DFT results

Q: What does ωB97M(2)//PBE0-D3(BJ) give for the gas-phase reaction InH2(OH) → InH(OH) + H (remark: not checked against measurements)?
A: The bond dissociation enthalpy, ΔH_298 is 291.4 kJ mol⁻¹.